Calculated properties

ordered CuNiZn₂Si₀.₅Ge₀.₅ in #10 by DFT (PBEsol) → bulk modulus 132 GPa
Ta₃W₂Ru in #123 by DFT (r2SCAN) → density of states within about 0.2 eV of the Fermi level 0.485 states/eV per atom